## methyl-terminated amorphous SiO2 with residual OH (2.8 Si-CH3 and 1.4 OH per nm²), a model of SiOCH, inhibitor layer of ethanol (bound by EtOH → C2H5O* + H*, opening a bond of the surface), 1.45 nm² cell
r2SCAN+rVV10 results
remark: this method missed its lab check on layers' densities and losses; one patch of a glass that a learned potential made; sensitive to the site; the slab may have a lower form; this layer may not form
saturation coverage (until sites run out or further molecules gain over 0.8 eV less than the first): 3.4 molecules per nm²